Computed values

At the r2SCAN+SOC level, substitutional Ga on the Sn site (Ga_Sn) (next to 2 Ag, 6 Cu and 4 Ni) in monoclinic Ni4AgCu4Sn3 intermetallic (Cm, no. 8) (1 out of 9) shows a density of states N(E) averaged over approximately EF ± 0.4 eV of 0.477 states/eV per atom.
At the rMS-RPBEl level, the (100) surface of Sc5Al3 (I4/mmm) (10.9 Å film) shows a density of states N(E) averaged over approximately EF ± 0.2 eV of 1.109 states/eV per atom.
At the optB86b-vdW level, Ti2RhSi2 (P4/mbm) (remark: doubtful: it includes the strain energy of another functional's geometry) shows a formation energy per atom of -0.9 eV per atom.
At the r²SCAN level, CaScCuSe3 (P21/m) shows a formation energy per atom of -1.6 eV per atom.